First-principles data

DFT-HSE06 predicts that a sodium atom occupying a gallium lattice site (Na_Ga) in GaAs (gallium arsenide) (charge -1, spin 1/2, about C3v symmetry, nucleus: Na with 4 As at 2.65 to 2.68 Å, part of the defect, 2.68 Å from the atom with the most spin) (remark: the isotropic part lacks core polarization) has an isotropic ²³Na HFCC of 15.9 MHz and an anisotropic ²³Na hyperfine constant b (A∥ = a + 2b) of 9.04 MHz.